Simulation summary

With r²SCAN+rVV10, we obtain for Zn₂BiCsCl₈ [#148] a conduction-band effective mass parallel to the ab plane of 0.69 m_0 and a c-axis electron effective mass of 3.0 m_0. With r²SCAN+rVV10, we obtain for SrTl₂LiBr₅ [#36] a me*[100] of 0.32 m_0, a c-axis electron effective mass of 0.42 m_0 and a me*[010] of 0.90 m_0.